First-principles data

rock salt FRb (Fm$\bar{3}$m)
functional: DFT-LDA
bulk elastic modulus: 39 GPa
experiment: bulk modulus 26.7 GPa (ultrasonic)